First-principles data

crystal; symmetry; functional; remark; net magnetic moment μ [μB/atom]
NaCl-type MnTe; -; r²SCAN+rVV10; -; 0.00
ZrPt3; P63/mmc; r2SCAN; -; 0.00
Dy4Sn3O12; P-1; r2SCAN; 4f moments left out; 0.00
Ca3Al2Si3O12; Ia-3d; r2SCAN; -; 0.00
Ta4Ir5Ga; P2/m; r2SCAN; -; 0.00
Si3C2N6; R-3c; HSE06; -; 0.00
LaBiMgGeO6; R3; r²SCAN+U; -; 0.00
W4Ge; P4/nmm; r2SCAN; -; 0.00